First-principles data

When the (0 1 0) orthorhombic KGa surface (#62) (8.9 Å film) is calculated with HSE (remark: doubtful: the gap is so narrow that the bands may be crossed or inverted), the computed energy gap is 0.11 eV.